Calculated properties

Formula; System; Method; Remark; Result
amorphous Ga-Zn oxide (Ga:Zn = 5:1); "Ga atom (with a share of the trapped electrons; neighbours O at 1.91, 1.91 and 1.92 Å; nearest metal Zn at 2.48 Å; 1.78 Å from the defect) at an O vacancy holding one H (charge -1; as H on metal; the missing O was bonded to 2 Ga and 2 Zn; nearest metals Zn at 1.6 Å, Ga at 1.8 Å, Ga at 2.1 Å, Zn at 2.2 Å and Ga at 3.2 Å)"; LAK on r2SCAN geometries; "such values missed their lab check; a learned potential made the glass; metals trap two of the electrons"; "quadrupole coupling C_Q of ⁷¹Ga -25.4 MHz; field-gradient asymmetry η 0.78"
amorphous In-Ga-O with In:Ga = 1:5; Ga atom (bonded to 5 O at 1.85 to 2.04 Å), defect-free, melt-quenched sample 3; r2SCAN with semicore states; "such values missed their lab check; a learned potential made the glass"; quadrupole coupling C_Q of ⁷¹Ga 12.4 MHz